Calculated properties

The Ag–N complex (Ag_Zn–N_O) in B4 zinc oxide (charge +1, spin 1/2, about Cs symmetry, nucleus: Zn with 3 O at 1.94 to 1.96 Å, 3.09 Å from the atom with the most spin, mean of 2 alike) was studied in HSE (remark: this charge is never the stable one; the ground state is unsure; the isotropic part lacks core polarization), where its ⁶⁷Zn Fermi contact parameter a equals -60.1 MHz and its Zn-67 anisotropic HFCC A_dip (A∥ = A_iso + 2A_dip) equals -4.05 MHz. W on In's site next to Zn on Ga's site in InGaZnO4 in P2/m (Ga and Zn ordered in rows, charge 0, spin 1, on the In site with 6 O at a mean 2.19 Å, about Cs symmetry, nucleus: Zn with 4 O at 1.93 to 2.05 Å, 3.56 Å from the atom with the most spin, mean of 2 alike) was studied in DD-PBE0 on HSE06 geometries (remark: sensitive to the k-mesh; the isotropic part lacks core polarization), where its ⁶⁷Zn Fermi contact parameter a equals 2.69 MHz and its Zn-67 anisotropic HFCC A_dip (A∥ = A_iso + 2A_dip) equals 0.18 MHz. Within DD-PBE0 on HSE06 geometries, Sc on Ga's site next to Zn on Ga's site in wurtzite GaN in P63mc (charge 0, spin 1/2, about Cs symmetry, nucleus: Zn with 4 N at 1.97 to 2.22 Å, part of the defect, 2.22 Å from the atom with the most spin) (remark: the isotropic part lacks core polarization) is found to have a ⁶⁷Zn Fermi contact parameter a of -46.2 MHz and a Zn-67 anisotropic HFCC A_dip (A∥ = A_iso + 2A_dip) of 7.26 MHz. Within PBEsol on HSE06 geometries, a Zn-for-Sn substitution in rutile tin dioxide (charge -1, spin 1/2, about Cs symmetry, nucleus: Zn with 6 O at 2.01 to 2.28 Å, part of the defect, 2.28 Å from the atom with the most spin) (remark: the isotropic part lacks core polarization) is found to have a ⁶⁷Zn Fermi contact parameter a of -6.74 MHz and a Zn-67 anisotropic HFCC A_dip (A∥ = A_iso + 2A_dip) of -0.08 MHz.